crystal	symmetry	method	average Cr Bader charge [e]	average H Bader charge [e]	average C Bader charge [e]	average P Bader charge [e]	average O Bader charge [e]
CrH$_{2}$C$_{4}$PO$_{4}$	Cmce, No. 64	r²SCAN+rVV10	1.13	-0.50	0.93	0.94	-1.20